Relaxed structures from a DFT study of interstitial O near the interface of SiO2 on Si(001) (model 3)

They can include metastable forms and reference structures, such as a clean host or a free molecule. Learned potentials proposed many of the starting structures, and made any amorphous part.

A periodic cell (H12O139Si266, charge -1, net moment 1 μB), relaxed in HSE06:
417
Lattice="10.8886 10.8886 0 -10.8886 10.8886 0 0.5359 0.1607 30.0152" pbc="T T T"
O -8.069 8.19 0.17
O 2.821 8.188 0.179
O -2.564 2.705 0.277
O -2.568 13.593 0.278
Si 1.667 7.098 0.632
Si -6.951 9.312 0.643
Si 3.941 9.309 0.649
Si 4.407 15.003 0.638
Si 1.666 17.988 0.622
Si -9.594 12.17 0.722
Si 1.29 12.169 0.732
Si -6.471 15.002 0.653
Si -3.425 7.372 0.801
Si -1.736 9.099 0.767
Si -3.635 12.446 0.793
Si 7.253 12.452 0.795
Si -3.422 18.267 0.799
Si -1.732 19.997 0.76
Si -1.452 3.773 0.861
Si -1.455 14.663 0.86
Si 2.836 5.414 1.87
Si 2.834 16.306 1.864
Si -2.562 5.513 2.001
Si -5.304 8.208 1.96
Si 0.097 8.205 1.993
Si 5.587 8.206 1.965
Si -8.061 10.914 1.985
Si 2.829 10.913 1.988
Si -2.563 16.405 1.999
Si 0.097 19.096 1.984
Si -2.578 10.841 2.114
Si 8.309 10.845 2.114
Si -5.21 13.65 2.073
Si 5.673 13.657 2.066
Si 0.058 2.612 2.188
Si 0.06 13.511 2.189
Si 1.5 4.082 3.331
Si -6.659 6.764 3.275
Si 4.232 6.762 3.28
Si -6.661 12.268 3.338
Si 4.23 12.271 3.336
Si 1.502 14.979 3.33
Si -3.911 4.159 3.414
Si -1.165 6.785 3.395
Si -9.43 9.565 3.36
Si -4.04 9.565 3.42
Si 1.461 9.565 3.366
Si 6.85 9.566 3.421
Si -3.908 15.048 3.414
Si -1.164 17.678 3.39
Si -1.245 12.156 3.525
Si 9.641 12.155 3.53
Si -8.031 8.152 4.644
Si 0.174 5.426 4.747
Si -5.328 5.47 4.736
Si 2.859 8.15 4.651
Si -2.603 8.165 4.701
Si -8.027 13.622 4.705
Si 2.863 13.626 4.7
Si 0.175 16.322 4.744
Si -5.326 16.355 4.739
Si -2.601 19.054 4.7
Si -2.593 2.735 4.767
Si 0.15 10.849 4.829
Si -5.352 10.927 4.772
Si 5.538 10.931 4.772
Si -2.591 13.623 4.762
Si 0.15 21.733 4.827
Si -1.201 4.07 6.102
Si -3.954 6.821 6.089
Si 1.529 6.808 6.073
Si -6.709 9.515 6.064
Si -1.252 9.494 6.115
Si 4.183 9.517 6.066
Si -9.38 12.26 6.098
Si -3.968 12.278 6.11
Si 1.509 12.269 6.097
Si 6.921 12.278 6.117
Si -6.674 14.979 6.083
Si -1.202 14.963 6.091
Si 4.213 14.981 6.08
Si -3.951 17.71 6.088
Si 1.529 17.702 6.07
Si -1.251 20.381 6.117
Si -2.585 5.436 7.429
Si 0.135 8.139 7.437
Si -5.327 8.184 7.439
Si 5.567 8.184 7.439
Si -8.044 10.877 7.443
Si 2.843 10.882 7.439
Si -2.581 16.324 7.425
Si 0.138 19.028 7.439
Si 0.143 2.711 7.47
Si 2.868 5.451 7.455
Si -2.599 10.897 7.452
Si 8.293 10.894 7.457
Si -5.319 13.631 7.457
Si 0.143 13.616 7.463
Si 5.567 13.635 7.456
Si 2.87 16.347 7.45
Si 1.51 4.075 8.806
Si -1.216 6.778 8.789
Si 4.228 6.816 8.819
Si -3.976 9.547 8.803
Si 1.478 9.519 8.792
Si 6.918 9.545 8.809
Si 9.657 12.243 8.831
Si -6.681 12.252 8.778
Si -1.227 12.252 8.814
Si 4.2 12.259 8.776
Si -3.934 14.977 8.803
Si 1.498 14.991 8.803
Si 6.948 14.978 8.808
Si -1.216 17.666 8.787
Si 4.227 17.704 8.823
Si 1.477 20.406 8.799
Si -2.602 8.146 10.107
Si 5.547 10.929 10.146
Si 2.859 13.622 10.14
Si -2.595 19.025 10.112
Si 0.138 5.418 10.153
Si 2.841 8.176 10.168
Si -5.336 10.927 10.155
Si 0.13 10.876 10.158
Si -8.013 13.6 10.16
Si -2.583 13.619 10.18
Si 8.286 13.614 10.188
Si -5.283 16.335 10.163
Si 0.145 16.338 10.175
Si 5.605 16.341 10.174
Si 2.845 19.066 10.172
Si 0.133 21.755 10.176
Si -1.213 4.077 11.533
Si -3.909 6.805 11.531
Si 1.508 6.759 11.508
Si -1.261 9.492 11.463
Si 9.622 9.482 11.48
Si -6.693 9.572 11.51
Si 4.193 9.58 11.505
Si -9.365 12.23 11.509
Si 1.514 12.249 11.487
Si -3.987 12.28 11.529
Si 6.869 12.283 11.538
Si -6.631 14.959 11.511
Si -1.208 14.982 11.535
Si 4.22 14.978 11.503
Si -3.925 17.692 11.523
Si 1.493 17.702 11.55
Si 0.159 2.687 12.839
Si 0.069 8.091 12.797
Si -5.3 8.213 12.808
Si 5.567 8.204 12.803
Si -2.661 10.827 12.798
Si 8.2 10.814 12.781
Si 0.171 13.594 12.842
Si -2.548 5.446 12.921
Si 2.907 5.409 12.867
Si -8.023 10.907 12.933
Si 2.854 10.934 12.907
Si 5.521 13.664 12.948
Si -2.557 16.341 12.915
Si 2.905 16.342 12.879
Si 0.087 19.05 12.887
Si -5.291 13.659 12.957
Si -1.273 12.187 14.05
Si 9.581 12.167 14.023
Si 1.445 9.44 14.068
Si 1.57 4.005 14.196
Si 4.272 6.844 14.173
Si 6.866 9.512 14.239
Si 1.557 14.942 14.208
Si 4.268 17.786 14.19
Si 1.413 20.441 14.22
Si -1.177 6.782 14.32
Si -3.976 9.498 14.25
Si -6.619 12.251 14.315
Si -3.902 15.038 14.335
Si 6.912 15.048 14.28
Si -1.231 17.702 14.318
Si 4.184 12.289 14.363
Si 2.801 8.144 15.421
Si 0.016 10.73 15.353
Si 8.268 13.502 15.39
Si 0.245 5.352 15.546
Si 10.908 10.949 15.521
Si -2.496 13.531 15.521
Si 2.816 19.087 15.506
Si -5.147 5.755 15.635
Si 5.78 5.763 15.63
Si -2.618 8.14 15.632
Si 8.266 8.221 15.639
Si 0.211 16.289 15.557
Si -5.26 10.88 15.68
Si 5.528 10.859 15.666
Si -7.798 13.778 15.652
Si 3.029 13.856 15.744
O 1.053 11.751 16.105
O 0.878 1.209 16.224
Si -0.959 3.66 16.578
Si -0.77 14.538 16.742
Si 4.256 4.54 16.774
Si -6.873 9.638 16.881
Si 3.938 9.552 16.858
Si -1.416 9.665 16.866
Si 9.396 9.812 16.902
Si -3.542 11.974 16.949
Si 7.209 12.033 16.874
Si 4.186 15.526 16.852
Si 1.773 17.475 16.857
O 2.534 2.507 17.153
Si 6.91 7.138 17.242
Si 0.812 12.894 17.225
O 2.328 13.482 17.235
Si -3.994 7.107 17.251
Si 0.874 2.476 17.435
O 3.089 5.518 17.393
O -2.458 10.825 17.426
O 8.289 10.919 17.417
O 2.982 16.509 17.397
Si 1.462 5.446 17.592
H 3.026 10.485 17.572
H -7.792 10.596 17.554
H -1.598 4.303 17.731
O -5.765 14.74 17.968
O -0.713 8.851 18.109
O 6.694 12.915 18.148
H -1.18 14.927 18.103
O 4.961 14.92 18.146
O 1.04 18.128 18.154
O -0.944 19.897 18.226
O 1.051 4.062 18.306
O -3.996 12.813 18.277
O 1.061 6.813 18.392
Si -5.515 8.534 18.386
Si 5.335 8.506 18.369
O 0.286 12.139 18.556
O 0.361 1.503 18.656
Si -4.527 14.235 18.842
Si 6.243 14.28 18.877
O -3.318 15.326 18.897
O -1.341 17.327 18.922
Si -0.301 18.58 18.921
O -3.42 4.444 18.994
O -1.414 6.433 19.03
Si -0.243 7.551 18.975
Si -2.909 16.895 19.109
Si -2.975 6.004 19.161
O -4.893 9.806 19.246
O 5.901 9.81 19.219
O -6.117 7.518 19.541
O 4.766 7.481 19.528
Si -0.004 12.125 20.138
Si -0.001 1.298 20.187
O -5.092 14.029 20.328
O 0.165 8.119 20.435
O 5.76 13.935 20.363
O 0.125 19.007 20.421
O -1.591 12.047 20.505
O 9.282 12.065 20.494
O -3.261 6.343 20.74
Si -5.253 10.403 20.713
Si 5.605 10.369 20.713
O -10.247 10.765 20.677
O 0.671 10.771 20.732
O -6.223 11.688 20.725
O 0.609 13.488 20.716
O -3.164 17.188 20.704
O 4.592 11.623 20.795
O 0.567 2.544 21.012
O -7.676 13.828 21.009
Si 4.564 7.627 21.131
Si -6.353 7.682 21.14
O 3.194 13.802 21.061
Si -6.198 13.238 21.191
Si 4.657 13.175 21.244
O 6.998 10.871 21.332
Si 0.005 20.33 21.343
Si 0.03 9.424 21.366
O -3.873 10.869 21.391
O 1.564 15.844 21.416
O 1.567 4.925 21.546
O 3.046 7.21 21.487
O -6.02 9.223 21.527
O 4.909 9.159 21.542
O 3.013 18.142 21.464
O -1.556 9.676 21.601
O 9.313 9.697 21.612
Si -2.311 11.104 21.62
Si 8.554 11.125 21.596
Si 1.73 14.225 21.599
Si 1.787 3.308 21.699
O -5.411 6.732 22.038
O 5.539 6.664 21.977
Si -3.929 6.12 22.195
Si -3.855 16.983 22.156
Si 2.304 16.967 22.314
Si 2.342 6.063 22.379
O -3.984 4.557 22.635
O -3.892 15.429 22.629
O -5.679 13.418 22.72
O 0.747 20.071 22.749
O 0.759 9.174 22.778
O 5.182 13.37 22.766
O 8.697 11.811 23.047
O -2.124 11.78 23.068
O 1.454 13.736 23.11
O 3.439 16.145 23.124
O 1.722 2.789 23.224
O 3.506 5.266 23.169
O -3.134 17.826 23.342
O -3.184 6.933 23.384
O 1.321 17.609 23.414
O 1.392 6.739 23.489
Si -4.681 14.366 23.57
Si 6.16 14.363 23.59
H 1.901 14.161 23.846
H 2.175 3.264 23.923
Si 0.657 18.985 23.932
Si 0.66 8.09 23.964
O -0.869 7.733 24.256
O -0.863 18.665 24.294
O -3.677 13.415 24.399
O 7.19 13.448 24.428
Si -2.791 12.07 24.498
Si 8.079 12.098 24.495
Si 3.966 5.113 24.691
Si -2.303 7.207 24.709
O -5.529 15.203 24.669
O 5.281 15.195 24.667
Si 3.891 15.999 24.653
Si -2.3 18.109 24.697
O -3.7 10.79 24.947
O 7.181 10.817 24.964
O 1.386 19.553 25.239
O 1.321 8.686 25.294
O 2.701 15.12 25.327
O 4.06 17.446 25.333
O 2.784 4.231 25.375
O 4.121 6.56 25.368
O -2.146 5.814 25.535
O -1.574 12.329 25.529
O 9.324 12.357 25.496
O -2.149 16.714 25.525
O -2.93 8.356 25.675
O 7.926 8.359 25.651
O -5.445 8.812 25.747
O 5.427 8.85 25.785
Si -4.002 9.543 25.94
Si 6.883 9.561 25.947
H -8.032 10.613 25.894
H 2.854 10.603 25.901
O 0.77 2.701 26.189
O 0.756 13.566 26.194
Si -6.348 7.643 26.43
Si -8.737 9.442 26.427
Si 4.548 7.663 26.467
Si 2.14 9.449 26.455
Si -0.729 2.237 26.635
Si 2.048 3.569 26.649
Si 2.03 14.452 26.633
Si -0.742 13.118 26.655
O -1.527 3.608 26.999
Si -1.906 5.187 27.005
O -7.652 8.382 27.045
O -1.536 14.5 26.989
Si -1.912 16.081 26.995
O 3.219 8.375 27.057
O 3.141 13.511 27.325
O -3.966 10.172 27.441
O -7.756 13.502 27.365
O -5.584 15.045 27.445
O 5.331 15.019 27.433
O -5.501 6.812 27.545
O 6.945 10.176 27.454
O 1.089 20.834 27.544
O 1.64 4.77 27.636
O 5.392 6.843 27.594
O 1.106 9.975 27.585
O 1.631 15.645 27.632
O -0.69 6.02 27.71
O -0.694 16.907 27.702
O -3.273 5.375 27.839
O 10.341 12.055 27.847
O -5.501 12.338 27.769
O 5.374 12.32 27.772
O -3.28 16.267 27.828
O -0.558 12.066 27.881
Si -6.305 13.711 28.037
Si 4.582 13.703 28.023
Si -4.857 16.338 28.126
Si 6.033 16.324 28.11
Si -4.731 11.113 28.512
Si 6.161 11.109 28.518
Si 0.582 5.523 28.588
Si 0.126 10.77 28.593
Si 11.027 10.764 28.563
Si 0.577 16.409 28.581
O -0.965 9.732 29.204
O 9.934 9.744 29.201
O 1.382 6.716 29.324
O -5.786 10.191 29.324
O 5.111 10.179 29.328
O 1.383 17.602 29.314
H -3.169 7.284 29.386
H -3.169 18.178 29.384
O -3.67 11.804 29.507
O 7.214 11.812 29.511
O 0.012 4.456 29.645
O -6.466 14.011 29.619
O 4.402 14.016 29.602
O 0.004 15.348 29.642
O -5.094 16.232 29.732
O 5.776 16.237 29.714
H 2.39 2.393 29.777
H 2.378 13.25 29.753
O 0.93 11.247 29.906
O -9.918 11.252 29.855

A periodic cell (H12O139Si266, charge -2), relaxed in HSE06:
417
Lattice="10.8886 10.8886 0 -10.8886 10.8886 0 0.5359 0.1607 30.0152" pbc="T T T"
O -8.069 8.19 0.167
O 2.821 8.188 0.177
O -2.565 2.705 0.277
O -2.567 13.592 0.276
Si 1.667 7.098 0.632
Si -6.951 9.313 0.642
Si 4.408 15.003 0.638
Si 1.666 17.988 0.622
Si 1.293 1.284 0.72
Si 3.941 9.308 0.65
Si 1.291 12.17 0.733
Si -6.474 15.002 0.652
Si -3.423 7.374 0.802
Si -1.734 9.101 0.768
Si -3.635 12.446 0.793
Si 7.253 12.452 0.797
Si -3.421 18.268 0.802
Si -1.732 19.998 0.762
Si -1.452 3.773 0.863
Si -1.456 14.663 0.86
Si 2.836 5.414 1.872
Si 2.835 16.306 1.864
Si -2.56 5.515 2.003
Si -5.303 8.21 1.96
Si 0.098 8.206 1.994
Si 5.588 8.207 1.968
Si -8.061 10.915 1.983
Si 2.83 10.913 1.989
Si -2.562 16.405 2.001
Si 0.098 19.097 1.985
Si -2.578 10.842 2.115
Si 8.31 10.845 2.115
Si -5.211 13.651 2.071
Si 5.674 13.658 2.067
Si 0.059 2.614 2.188
Si 0.06 13.511 2.189
Si 1.501 4.083 3.334
Si -6.657 6.765 3.275
Si 4.232 6.762 3.283
Si -6.661 12.269 3.338
Si 4.232 12.271 3.338
Si 1.503 14.979 3.331
Si -3.909 4.16 3.416
Si -1.164 6.787 3.397
Si -9.427 9.567 3.36
Si -4.039 9.566 3.421
Si 1.462 9.565 3.368
Si 6.852 9.567 3.424
Si -3.909 15.048 3.414
Si -1.163 17.679 3.392
Si -1.245 12.157 3.527
Si 9.643 12.156 3.531
Si -8.027 8.155 4.645
Si -5.326 5.472 4.737
Si -2.601 8.167 4.703
Si 2.862 8.151 4.654
Si -8.024 13.623 4.707
Si 2.865 13.627 4.702
Si 0.178 16.323 4.746
Si -5.324 16.356 4.741
Si -2.599 19.055 4.703
Si -2.59 2.736 4.769
Si 0.176 5.428 4.751
Si -10.735 10.846 4.828
Si -5.351 10.929 4.773
Si 0.152 10.851 4.83
Si 5.541 10.932 4.776
Si -2.591 13.624 4.764
Si -1.198 4.072 6.106
Si -3.951 6.822 6.091
Si 1.531 6.809 6.077
Si -6.705 9.517 6.068
Si -1.249 9.495 6.119
Si 4.186 9.518 6.07
Si -9.377 12.262 6.102
Si -3.967 12.279 6.114
Si 1.512 12.269 6.099
Si 6.925 12.28 6.12
Si -6.672 14.98 6.088
Si -1.2 14.964 6.094
Si 4.216 14.983 6.082
Si -3.949 17.711 6.091
Si 1.533 17.706 6.071
Si -1.247 20.383 6.119
Si -2.581 5.44 7.433
Si 0.139 8.142 7.442
Si -5.322 8.187 7.443
Si 5.569 8.185 7.444
Si -8.04 10.88 7.448
Si 2.846 10.883 7.443
Si -2.579 16.325 7.428
Si 0.142 19.03 7.442
Si 0.148 2.714 7.475
Si 2.872 5.454 7.461
Si -2.596 10.899 7.455
Si 8.298 10.896 7.46
Si -5.316 13.633 7.462
Si 0.146 13.616 7.465
Si 5.571 13.638 7.458
Si 2.874 16.353 7.451
Si 1.513 4.079 8.813
Si -1.211 6.78 8.794
Si 4.23 6.819 8.827
Si -3.969 9.548 8.81
Si 1.484 9.519 8.799
Si 6.923 9.547 8.81
Si 9.662 12.246 8.835
Si -6.679 12.256 8.786
Si -1.222 12.251 8.819
Si 4.205 12.263 8.777
Si -3.933 14.98 8.809
Si 1.502 14.996 8.801
Si 6.953 14.98 8.811
Si -1.215 17.669 8.79
Si 4.234 17.705 8.827
Si 1.481 20.409 8.803
Si -2.591 8.151 10.116
Si 5.552 10.93 10.145
Si 2.862 13.629 10.136
Si -2.596 19.023 10.117
Si 0.146 5.426 10.161
Si 2.847 8.18 10.18
Si -5.331 10.929 10.159
Si 0.137 10.878 10.165
Si -8.007 13.607 10.17
Si -2.58 13.62 10.183
Si 8.292 13.617 10.193
Si -5.282 16.337 10.171
Si 0.145 16.337 10.176
Si 5.614 16.344 10.181
Si 2.85 19.067 10.175
Si 0.138 21.758 10.182
Si -1.205 4.08 11.536
Si -3.894 6.805 11.54
Si 1.511 6.765 11.524
Si 6.957 6.811 11.534
Si -1.244 9.487 11.477
Si 9.624 9.483 11.479
Si -6.686 9.572 11.514
Si 4.204 9.589 11.51
Si -9.36 12.235 11.517
Si -3.982 12.281 11.535
Si 1.526 12.255 11.484
Si 6.873 12.284 11.538
Si -6.635 14.972 11.526
Si -1.208 14.983 11.541
Si 4.228 14.977 11.503
Si 1.496 17.701 11.55
Si 0.167 2.697 12.85
Si 0.107 8.121 12.829
Si -5.29 8.213 12.812
Si 5.552 8.195 12.82
Si -2.651 10.828 12.798
Si 8.203 10.812 12.782
Si 0.174 13.591 12.839
Si 2.926 5.439 12.892
Si -2.523 5.453 12.936
Si -8.016 10.907 12.937
Si 2.855 10.941 12.902
Si -2.564 16.341 12.918
Si 2.909 16.341 12.878
Si 0.087 19.047 12.884
Si -5.288 13.664 12.959
Si 5.528 13.665 12.953
Si 9.584 12.17 14.018
Si 1.546 9.414 14.103
Si -1.258 12.177 14.057
Si 1.58 4.021 14.201
Si 4.198 6.938 14.225
Si 6.862 9.516 14.235
Si 1.563 14.939 14.205
Si 4.272 17.785 14.189
Si 1.413 20.439 14.217
Si -1.135 6.779 14.336
Si -3.959 9.495 14.254
Si -6.608 12.251 14.32
Si -3.917 15.05 14.347
Si 6.926 15.048 14.277
Si -1.234 17.702 14.316
Si 4.197 12.279 14.361
Si 0.061 10.704 15.326
Si 8.257 13.482 15.393
Si 10.9 10.941 15.516
Si -2.493 13.531 15.514
Si 0.215 16.289 15.548
Si 2.819 19.089 15.502
Si 0.258 5.336 15.591
Si -5.143 5.749 15.63
Si 5.739 5.791 15.613
Si 2.562 7.94 15.587
Si -2.597 8.131 15.63
Si 8.255 8.213 15.636
Si -7.799 13.776 15.647
Si 5.501 10.821 15.679
Si -5.241 10.879 15.685
Si 3.035 13.847 15.738
O 1.056 11.759 16.095
O 0.882 1.185 16.225
Si -0.968 3.634 16.573
Si -0.768 14.54 16.735
Si 4.264 4.524 16.778
Si 3.872 9.47 16.772
Si 4.185 15.522 16.846
Si -6.863 9.637 16.876
Si -1.373 9.647 16.853
Si 9.384 9.805 16.895
Si 7.182 12.009 16.861
Si 1.775 17.475 16.851
Si -3.506 11.961 16.955
O 2.53 2.493 17.144
Si -3.989 7.104 17.241
Si 6.89 7.134 17.235
Si 0.813 12.895 17.215
O 2.327 13.489 17.231
Si 0.87 2.456 17.437
O -2.416 10.81 17.415
O 8.279 10.91 17.413
O 2.985 16.511 17.392
O 3.105 5.436 17.489
H 3.051 10.449 17.546
Si 1.47 5.4 17.63
H -7.78 10.594 17.556
H -1.604 4.258 17.74
O -5.709 14.677 17.911
O -0.683 8.823 18.102
O 6.683 12.907 18.138
H -1.172 14.935 18.095
O 4.955 14.921 18.147
O 1.04 18.125 18.151
O -0.942 19.899 18.223
O 1.036 4.01 18.336
Si 5.293 8.514 18.325
O -3.937 12.784 18.303
Si -5.51 8.527 18.379
O 1.068 6.745 18.468
O 0.287 12.145 18.551
O 0.371 1.463 18.654
Si -4.495 14.212 18.831
Si 6.238 14.271 18.868
O -3.302 15.318 18.906
O -1.343 17.328 18.917
Si -0.303 18.579 18.913
O -3.428 4.437 18.996
O -1.424 6.425 19.032
Si -0.235 7.524 18.982
Si -2.914 16.897 19.097
Si -2.983 5.997 19.152
O -4.886 9.796 19.246
O 5.864 9.815 19.189
O -6.117 7.516 19.54
O 4.755 7.482 19.506
Si -0.007 12.121 20.129
Si -0.001 1.283 20.182
O -5.096 14.026 20.309
O 0.147 8.107 20.448
O 5.758 13.926 20.358
O 0.122 19.001 20.418
O -1.594 12.046 20.501
O 9.281 12.051 20.486
O -3.272 6.341 20.733
Si -5.255 10.4 20.706
Si 5.592 10.361 20.686
O -10.246 10.757 20.693
O 0.662 10.764 20.724
O -6.226 11.684 20.712
O 0.605 13.479 20.722
O -3.161 17.19 20.699
O 4.583 11.617 20.8
O 0.559 2.533 21.009
O -7.68 13.825 20.998
Si 4.557 7.624 21.103
Si -6.354 7.681 21.136
O 3.193 13.8 21.06
Si -6.2 13.237 21.172
Si 4.655 13.169 21.238
O 6.992 10.855 21.302
Si 0 20.32 21.344
Si 0.02 9.421 21.362
O -3.88 10.873 21.392
O 1.562 15.838 21.417
O 1.561 4.92 21.538
O 3.039 7.21 21.474
O -6.023 9.223 21.524
O 4.907 9.151 21.528
O 3.012 18.138 21.465
O -1.565 9.677 21.604
O 9.308 9.687 21.617
Si -2.316 11.107 21.614
Si 8.544 11.113 21.58
Si 1.728 14.218 21.597
Si 1.781 3.303 21.684
O -5.416 6.735 22.043
O 5.528 6.656 21.955
Si -3.865 16.982 22.141
Si -3.933 6.12 22.187
Si 2.303 16.961 22.31
Si 2.335 6.064 22.363
O -3.987 4.557 22.633
O -3.898 15.428 22.621
O -5.683 13.416 22.704
O 0.75 9.181 22.778
O 5.18 13.369 22.763
O 0.741 20.056 22.752
O 8.676 11.805 23.031
O -2.128 11.785 23.063
O 1.458 13.731 23.111
O 3.439 16.139 23.12
O 1.722 2.791 23.214
O 3.498 5.27 23.161
O -3.157 17.822 23.341
O -3.183 6.931 23.379
O 1.323 17.597 23.418
O 1.384 6.738 23.475
Si -4.69 14.364 23.556
Si 6.157 14.362 23.584
H 1.909 14.159 23.842
H 2.173 3.275 23.907
Si 0.649 18.969 23.931
Si 0.657 8.09 23.956
O -0.87 7.734 24.26
O -0.872 18.643 24.283
O -3.689 13.413 24.393
O 7.19 13.45 24.426
Si -2.797 12.072 24.491
Si 8.075 12.098 24.484
Si 3.891 15.997 24.649
Si 3.961 5.116 24.681
Si -2.305 7.206 24.704
O -5.539 15.197 24.659
O 5.281 15.193 24.666
Si -2.313 18.102 24.689
O -3.701 10.79 24.944
O 7.178 10.821 24.966
O 1.366 19.535 25.247
O 1.324 8.679 25.288
O 2.702 15.119 25.327
O 4.06 17.444 25.329
O 2.777 4.241 25.371
O 4.126 6.562 25.36
O -2.148 5.813 25.531
O -1.58 12.334 25.524
O 9.327 12.358 25.479
O -2.163 16.712 25.526
O 7.925 8.36 25.645
O -2.935 8.353 25.672
O -5.448 8.813 25.747
O 5.426 8.853 25.786
Si -4.004 9.542 25.937
Si 6.882 9.562 25.945
H -8.046 10.6 25.877
H 2.854 10.598 25.897
O 0.769 2.701 26.186
O 0.754 13.567 26.192
Si -6.35 7.641 26.427
Si -8.746 9.433 26.422
Si 2.139 9.443 26.449
Si 4.549 7.662 26.462
Si -0.731 2.234 26.625
Si 2.047 3.571 26.643
Si 2.03 14.451 26.632
Si -0.745 13.119 26.651
O -1.531 3.604 26.991
Si -1.907 5.184 27
O -7.656 8.378 27.039
O -1.537 14.5 26.988
Si -1.915 16.082 26.994
O 3.218 8.37 27.054
O 3.139 13.51 27.325
O -3.966 10.172 27.438
O -7.753 13.505 27.354
O -5.579 15.045 27.441
O 5.33 15.016 27.431
O -5.503 6.809 27.541
O 6.947 10.175 27.453
O 1.088 20.831 27.543
O 1.64 4.767 27.636
O 5.394 6.842 27.588
O 1.104 9.972 27.578
O 1.631 15.645 27.631
O -0.69 6.015 27.706
O -0.692 16.908 27.696
O -3.274 5.373 27.835
O 10.336 12.049 27.834
O -5.5 12.338 27.768
O 5.372 12.317 27.772
O -3.278 16.267 27.834
O -0.56 12.063 27.874
Si -6.304 13.712 28.032
Si 4.581 13.701 28.023
Si -4.857 16.338 28.126
Si 6.033 16.322 28.108
Si -4.73 11.113 28.511
Si 6.162 11.107 28.519
Si 0.581 5.521 28.588
Si 0.127 10.77 28.588
Si 11.024 10.763 28.559
Si 0.576 16.409 28.58
O -0.963 9.734 29.204
O 9.933 9.743 29.2
O 1.38 6.715 29.323
O -5.786 10.191 29.322
O 5.113 10.176 29.328
O 1.382 17.602 29.312
H -3.166 7.285 29.386
H -3.168 18.18 29.386
O -3.669 11.803 29.504
O 7.213 11.814 29.51
O 0.009 4.455 29.644
O -6.469 14.014 29.613
O 4.404 14.016 29.602
O 0 15.349 29.638
O -5.098 16.234 29.73
O 5.777 16.235 29.711
H 2.388 2.393 29.773
O -9.922 11.258 29.848
H 2.381 13.256 29.758
O 0.936 11.252 29.896
